{"formula": "aqueous [Fe(C2H8N2)3]³⁺", "case": "octahedral, doublet, ligand bound by 6 amine N; ligand, in any protonation state: ethylenediamine", "xc": "ωB97M-V/SMD//B3LYP-D4 with no outer waters", "net atomic charge of iron from intrinsic atomic orbitals [e]": 1.32, "mean intrinsic atomic orbital charge per ethylenediamine ligand [e]": 0.56, "most positive H atomic charge (IAO) [e]": 0.348, "Fe atomic spin density": 1.11}